## AlN, Ni_Al defect, charge -1, 2 unpaired electrons, no free-carrier scattering, averaged over directions
HSE06 (partly with r2SCAN force constants) + T-matrix and Boltzmann transport results
remark: the same calculation in r2SCAN missed its lab check on dopants that give free carriers; the defect's scattering is probably a little low; leaves out scattering by the defect's spin or reorientation; from a small supercell, whose images affect the defect strongly; the force constants are rough
critical defect density nc for a 10% loss of lattice thermal conductivity (LTC) at room temperature: 2.3e+18 cm⁻³
critical defect density nc for a 50% loss of lattice thermal conductivity (LTC) at room temperature: 4.3e+19 cm⁻³

## GaN, Bi_Ga defect, charge +2, no free-carrier scattering, averaged over directions
r2SCAN + T-matrix and Boltzmann transport results
remark: this method missed its lab check on dopants that give free carriers; the defect's scattering is probably a little low
critical defect density nc for a 10% loss of lattice thermal conductivity (LTC) at room temperature: 3.1e+18 cm⁻³
critical defect density nc for a 50% loss of lattice thermal conductivity (LTC) at room temperature: 5e+19 cm⁻³

## zincblende SiC, Ca_C defect, charge +2, Ca relaxed off the site, no free-carrier scattering
PBEsol (partly with r2SCAN force constants) + T-matrix and Boltzmann transport results
remark: the same calculation in r2SCAN missed its lab check on dopants that give free carriers; the defect's scattering is probably a little low; may not be converged in the phonon mesh; from a small supercell, whose images affect the defect strongly
critical defect density nc for a 10% loss of lattice thermal conductivity (LTC) at room temperature: 1.9e+18 cm⁻³
critical defect density nc for a 50% loss of lattice thermal conductivity (LTC) at room temperature: 3.6e+19 cm⁻³

## β-Ga2O3 (space group C2/m), C on O's site, threefold (two tetrahedral Ga neighbors) O site, charge -1, 1 unpaired electron, no free-carrier scattering, averaged over directions
PBEsol (partly with r2SCAN force constants) + T-matrix and Boltzmann transport results
remark: the same calculation in r2SCAN missed its lab check on dopants that give free carriers; the defect's scattering is probably a little low; leaves out scattering by the defect's spin or reorientation
critical defect density nc for a 10% loss of lattice thermal conductivity (LTC) at room temperature: 2e+20 cm⁻³

## AlSb, La_Al defect, neutral, La relaxed off the site, like an interstitial beside a vacancy
PBEsol (partly with r2SCAN force constants) + T-matrix and Boltzmann transport results
remark: the same calculation in r2SCAN missed its lab check
critical defect density nc for a 10% loss of lattice thermal conductivity (LTC) at room temperature: 1.3e+18 cm⁻³
critical defect density nc for a 50% loss of lattice thermal conductivity (LTC) at room temperature: 2.7e+19 cm⁻³

## zincblende GeSi, Au_Si defect, ordered model, charge +1, no free-carrier scattering
PBEsol (partly with r2SCAN force constants) + T-matrix and Boltzmann transport results
remark: the same calculation in r2SCAN missed its lab check on dopants that give free carriers; rough, as its electronic state depends on the k-points; the real, disordered material conducts heat much less well; the force constants are rough
critical defect density nc for a 10% loss of lattice thermal conductivity (LTC) at room temperature: 2.6e+17 cm⁻³
critical defect density nc for a 50% loss of lattice thermal conductivity (LTC) at room temperature: 8.1e+18 cm⁻³

## rhombohedral ZnInGaO4 (space group No. 160), Mn_Zn defect, ordered model, charge +1, 4 unpaired electrons, no free-carrier scattering, averaged over directions
HSE06 (partly with r2SCAN force constants) + T-matrix and Boltzmann transport results
remark: the same calculation in r2SCAN missed its lab check on dopants that give free carriers; the defect's scattering is probably a little low; leaves out scattering by the defect's spin or reorientation; the real, disordered material conducts heat much less well
critical defect density nc for a 10% loss of lattice thermal conductivity (LTC) at room temperature: 1.1e+20 cm⁻³

## B3 AlP, La_Al defect, neutral
HSE06 (partly with r2SCAN force constants) + T-matrix and Boltzmann transport results
remark: the same calculation in r2SCAN missed its lab check; from a small supercell, whose images affect the defect strongly
critical defect density nc for a 10% loss of lattice thermal conductivity (LTC) at room temperature: 2.8e+18 cm⁻³
critical defect density nc for a 50% loss of lattice thermal conductivity (LTC) at room temperature: 4.7e+19 cm⁻³

## c-In2O3, Zn_In defect, C2-symmetric In site, neutral, 1 unpaired electron
HSE06 (partly with r2SCAN force constants) + T-matrix and Boltzmann transport results
remark: the same calculation in r2SCAN missed its lab check; leaves out scattering by the defect's spin or reorientation; the change in the bonds probably reaches beyond the atoms calculated
critical defect density nc for a 10% loss of lattice thermal conductivity (LTC) at room temperature: 4.4e+19 cm⁻³
critical defect density nc for a 50% loss of lattice thermal conductivity (LTC) at room temperature: 7.8e+20 cm⁻³

## β-Si3N4, Cd_Si defect, charge -2, no free-carrier scattering, averaged over directions
r2SCAN + T-matrix and Boltzmann transport results
remark: this method missed its lab check on dopants that give free carriers; the defect's scattering is probably a little low; this method makes the pure crystal's conductivity far too high; a defect's relative effect may be much too large
critical defect density nc for a 10% loss of lattice thermal conductivity (LTC) at room temperature: 1.5e+18 cm⁻³
critical defect density nc for a 50% loss of lattice thermal conductivity (LTC) at room temperature: 2.4e+19 cm⁻³

## InP, B_P defect, neutral, 2 unpaired electrons
HSE06 (partly with r2SCAN force constants) + T-matrix and Boltzmann transport results
remark: the same calculation in r2SCAN missed its lab check; leaves out scattering by the defect's spin or reorientation; rough, as its electronic state depends on the k-points
critical defect density nc for a 10% loss of lattice thermal conductivity (LTC) at room temperature: 1.5e+18 cm⁻³
critical defect density nc for a 50% loss of lattice thermal conductivity (LTC) at room temperature: 2.2e+19 cm⁻³

## GaAs, Pt_Ga defect, charge +1, no free-carrier scattering
r2SCAN + T-matrix and Boltzmann transport results
remark: this method missed its lab check on dopants that give free carriers; the defect's scattering is probably a little low; rough, as its electronic state depends on the k-points; rough, as its distortion may be an artifact of one k-point; sensitive to a small gap between the defect's levels
critical defect density nc for a 10% loss of lattice thermal conductivity (LTC) at room temperature: 1.2e+18 cm⁻³
critical defect density nc for a 50% loss of lattice thermal conductivity (LTC) at room temperature: 3.1e+19 cm⁻³